Calculated properties

PBEsol on HSE06 geometries run on monoclinic ZrO2 (space group P21/c), Nb on Zr's site next to a vacancy of O, charge -2, spin 1/2, on the O site with 4 Zr at a mean 2.21 Å, about C1 symmetry, nucleus: O with 2 Zr at 2.02 to 2.04 Å and 1 Nb at 2.07 Å, 2.07 Å from the atom with the most spin finished: ¹⁷O isotropic hyperfine coupling constant = -1.62 MHz, ¹⁷O anisotropic HFCC A_aniso (A∥ = A_iso + 2A_aniso) = -4.81 MHz, local spin population from Voronoi analysis = 0.046 electrons
r2SCAN meta-GGA run on single Mn impurity atom in fluorosilicate glass (FSG) (SiOF) with 7% F, charge 0, mean over cells (remark: the glass is a bond-switching model; charge or spin leaves the guest in some cells) finished: q_Bader(Mn) at the migration saddle = 1.34 e, total magnetic moment at the transition state of migration = 5 μ_B, distance between Mn and the closest neighboring atom in the activated state of migration = 1.91 Å, strain energy of the glass at the transition state of migration = 7.38 eV
r²SCAN+rVV10 run on ferroelectric o-phase (Pca21) HfO2 (001) layer between two grounded W (110) contacts, 8 cation planes thick, bcc W strained to fit the film, abrupt single-domain model, polarization counted from cubic fluorite, with 1/2 O added and 1/2 H added for each outermost cation at its top interface, polarized away from the top interface, at the interface that the polarization points away from (remark: not checked against measurements) finished: largest outward offset of the film's O from its terminal cation layer = 1.81 Å
r2SCAN meta-GGA run on cation-codoped polar orthorhombic Hf0.5Zr0.5O2 containing Ge (6.25% of cation sites) and Ce (6.25% of cation sites), stress-free, one quasi-random Hf14Zr14Ge2Ce2O64 cell, uniform polarization reversal with the polar and spacer layers swapping roles (remark: the same calculation in r2SCAN+rVV10 missed its lab check; another path to the same state is lower; real films switch at far lower fields) finished: forward-switching intrinsic Ec, from the steepest gradient of the energy–polarization path = 6.9 MV/cm, Ec,int from the path's maximum slope, backward direction = 9.2 MV/cm